DFT results

The reaction OH* + BuCCH → C6H9* + H2O (BuCCH = 1-hexyne) on methylated amorphous SiO₂ with 2.8 × 10¹⁴ Si-CH₃/cm² and 1.4 × 10¹⁴ OH/cm² (SiOCH model) (supercell area 1.45 nm², p_gas = 10 Pa) was studied in transition-state theory on HSE06-D3(BJ)//r2SCAN+rVV10 (remark: r2SCAN+rVV10 missed its lab check on sticking probabilities; one patch of a glass that a learned potential made; the slab may have a lower form; with estimated vibrations), where its log10 of the rate constant of the reaction from the adsorbed state in s⁻¹ (250 °C) equals -10.6.
The reaction [C7H5O2]* + HfCl4 → Cl* + [C7H5O2]HfCl3 at a full inhibitor layer of benzoic acid (bound by PhCOOH + NH2* → C7H5O2* + NH3; 4.3 per nm²), less one molecule per cell, on amorphous Si₃N₄ with 4.3 NH₂ and 4.3 NH per 100 Å² of surface (supercell area 1.16 nm², p_gas = 10 Pa) was studied in transition-state theory on ωB97M-V//r2SCAN+rVV10 (remark: not checked against measurements; its edge-sharing tetrahedra may be unusually reactive; one patch of a glass that a learned potential made; the slab has a lower form; with estimated vibrations), where its log10 of the rate constant of the reaction from the adsorbed state in s⁻¹ (250 °C) equals -5.3.